Compound	Symmetry	System	Method	Result
Ba2Ir3Sn5	Ibam, no. 72	119Sn Mössbauer effect	DFT-r2SCAN	average Mössbauer isomer shift (IS) referenced to CaSnO3 or SnO2 1.88 mm/s
YScS2	R-3m	-	DFT-r2SCAN	unscreened Drude plasma frequency ħω_p 6.28 eV; lowest principal unscreened plasma frequency 6.21 eV; position of the lowest plasmon resonance 2.98 eV; above-plasmon transparency window width 0.00 eV; plasmonic figure of merit −ε′/ε″ at 633 nm 3.2; fraction of incident sunlight absorbed by an opaque specimen 24 %
Mg5Au	P-62m, no. 189	-	DFT-r2SCAN	unscreened Drude plasma frequency ħω_p 5.78 eV; lowest principal unscreened plasma frequency 5.38 eV; position of the lowest plasmon resonance 11.47 eV; plasmonic figure of merit −ε′/ε″ at 633 nm 1.3; fraction of incident sunlight absorbed by an opaque specimen 21 %; luminous transmittance T_lum for a 10 nm thin film 16 %
Mg3Ag4Zn2In2	P-3m1, no. 164	-	DFT-r2SCAN	average atomic basin volume of magnesium from Bader analysis 6.7 Å3; average atomic basin volume of silver from Bader analysis 24.8 Å3; average atomic basin volume of zinc from Bader analysis 18.8 Å3; average atomic basin volume of indium from Bader analysis 24.7 Å3
Ba2RhPt3Sb4	P-4m2, no. 115	-	DFT-r2SCAN	CIE L* 72; CIELAB a* -2; b* (CIELAB color) 8; colour coordinate C* (CIELAB) 8
Tl2FeSnF6	Pmmn	-	r²SCAN+U	occupation n_6s per Tl atom 1.9; barycentre of the filled part of the Tl 6s band referenced to the valence band edge Ev -4.58 eV; occupation n_6p per Tl atom 0.5; barycentre of the filled part of the Tl 6p band referenced to the valence band edge Ev -4.85 eV; occupation n_3d per Fe atom 6.1; barycentre of the filled part of the Fe 3d band referenced to the valence band edge Ev -3.35 eV
FePtP	P4/nmm, no. 129	-	DFT-r2SCAN	fractional change in magnetic moment per fractional change in volume 3.37; B 148 GPa
dolomite-type BaTi(BO3)2	R-3	-	DFT-r2SCAN	absolute value of eQV_zz/h at the titanium nucleus 4.49 MHz; highest-frequency Ti NQR line 0.962 MHz; Vzz(B) 2.71 ×10²¹ V/m²; EFG asymmetry (B) 0.00; absolute value of eQV_zz/h at the boron nucleus 2.66 MHz; highest-frequency B NQR line 1.33 MHz
Sc7Sn3N2	Cmmm, no. 65	-	DFT-r2SCAN	average QTAIM charge of Sc 1.45 e; average QTAIM charge of Sn -2.02 e; average QTAIM charge of N -2.05 e
FrCuAlF6	Imma, no. 74	-	DFT-HSE06	calculated electronic band gap 4.65 eV
CaMgAu2	P4/mmm	-	DFT-r2SCAN	DOS(EF) (with SOC) 0.36 per eV per atom
Sr2MnTiO6	P4/mmm, no. 123	-	r²SCAN+U	electron DOS effective mass 1.3 mₑ; effective DOS Nc (T = 300 K) 3.6e+19 cm^-3; E(next same-spin CB) − E(lowest CB) 0.96 eV; mh 1.8 mₑ; m*_DOS,h 3.5 mₑ; NV (300 K) 1.7e+20 cm^-3